DFT results

Crystal & Space group & Case & Functional & Remark & Result & expt. \\
\hline
V2TiMoO8 & Immm & P substituting for O (next to 1 Mo, 1 Ti and 1 V), 1 in 24 & r2SCAN+D3(BJ)-ATM & - & density of electronic states g(E) within roughly 0.4 eV on either side of the Fermi level 0.274 states/eV per atom; total spin magnetic moment of the cell 11 Bohr magnetons; maximum atom-resolved spin moment 1.588 Bohr magnetons & - \\
Cd3Zn3S4Se2(100) surface & No. 5 & slab thickness = 6.0 Å & LDA & doubtful: it includes the strain energy of another functional's geometry & surface energy σ 0.5 J m-2 & - \\
Hg2Zn3Te5 & No. 8 & neutral mercury-on-tellurium antisite defect (site 3 of 5), 30-site supercell, all Δμ = 0 relative to the elemental phases & LDA & doubtful: it includes the strain energy of another functional's geometry & defect formation energy 2.6 eV & - \\
SrAcO2I & No. 107 & tellurium-for-iodine substitution, substitution level 1/5 & HSE06 & doubtful: it includes the strain energy of another functional's geometry & substitutional energy 2.3 eV & - \\
Cs2PtF6 & No. 164 & - & AM05 & doubtful & calculated widest DOS gap near the Fermi level EF 2.883 eV & - \\
Mg3Sc4Rh(110) surface & No. 123 & slab thickness = 11.5 Å & HSE06 & - & density of electronic states g(E) within roughly 0.2 eV on either side of the Fermi level 0.510 states/eV per atom; maximum atom-resolved spin moment 0.476 Bohr magnetons & - \\
NiCuAl2 & No. 225 & zinc-for-copper substitution, substitution level 1/8 & PBEsol & - & density of electronic states g(E) within roughly 0.4 eV on either side of the Fermi level 0.233 states/eV per atom & - \\
Ge3Se2Te(010) surface & No. 11 & slab thickness = 10.1 Å & PBEsol & - & ionization potential 4.7 eV & - \\
SrLaGaO4 & No. 107 & - & r2SCAN+D3(BJ)-ATM & doubtful: it includes the strain energy of another functional's geometry & formation energy from the elements -3.0 eV atom⁻¹ & - \\
L21 VNi2Al & - & mercury-for-aluminum substitution, substitution level 1/8 & PBEsol & - & density of electronic states g(E) within roughly 0.4 eV on either side of the Fermi level 1.027 states/eV per atom & - \\
ZnP2(100) surface & No. 33 & slab thickness = 4.6 Å & HISS & - & ionization potential 5.6 eV & - \\
Cd3MnS2Se2 & No. 12 & - & PBEsol & - & a-axis lattice constant 6.657 Å; unit-cell parameter b 3.834 Å; unit cell dimension c 12.87 Å; ρ 6.306 g/cc; mean nearest-neighbor separation 2.678 Å; mean nearest-neighbour (NN) distance of manganese for a coordination number of 6 2.659 Å & - \\
IrSbS(010) surface & No. 29 & slab thickness = 12.0 Å & SevenNet-l3i5 (machine-learned potential) & - & surface energy σ 0.8 J m-2 & - \\
Pd20Te7 & R-3 & - & LDA & doubtful: it includes the strain energy of another functional's geometry & formation energy from the elements -0.2 eV atom⁻¹ & - \\
SrSnO3 & No. 167 & - & r2SCAN & - & formation energy from the elements -2.5 eV atom⁻¹ & - \\
CaPd4In2 & P42/mnm & - & PET-OMAD-S (machine-learned potential) & - & Hill-averaged shear modulus GH 21.37 GPa; polycrystalline Young's modulus (Hill) 60.17 GPa; elastic stiffness coefficient c11 111.5 GPa; elastic stiffness coefficient c12 104.3 GPa; elastic stiffness coefficient c13 96.68 GPa; elastic stiffness coefficient c33 178.9 GPa & - \\
ZrAuGa(110) surface & No. 216 & slab thickness = 13.2 Å & PBEsol & - & calculated energy gap 0.0 eV & - \\
ilmenite CdSnO3 & - & copper-for-tin substitution, substitution level 1/8 & r2SCAN & - & a-axis lattice constant 5.437 Å; unit cell dimension c 14.99 Å; ⟨d⟩ from the doped site to its 6 NNs 1.973 Å; relative change in volume per atom -1.605 % & - \\
NiAl3 & Pnma & - & r2SCAN & - & a-axis lattice constant 6.612 Å; unit-cell parameter b 7.279 Å; unit cell dimension c 4.761 Å & a = 6.61 Å (ε, oP16, on the paper's own axes) \\
CoPdNi3(11-20) surface & No. 160 & slab thickness = 3.8 Å & r2SCAN & - & total magnetic moment per atom 1.0 Bohr magnetons per atom & - \\
MoCuAl4(101) surface & No. 123 & slab thickness = 16.9 Å & HSE06 & - & density of electronic states g(E) within roughly 0.2 eV on either side of the Fermi level 0.455 states/eV per atom & - \\
BaSr2Ca3 & No. 123 & - & rev-vdW-DF2 & - & density of electronic states g(E) within roughly 0.4 eV on either side of the Fermi level 1.470 states/eV per atom & - \\
YGaCu2O4 & No. 44 & - & SevenNet-l3i5 (machine-learned potential) & - & volume 13 Å^3/atom & - \\
Bi2S2Se & No. 166 & 2D form, 1 ML & r2SCAN+D3(BJ) & - & ionization potential 6.6 eV & - \\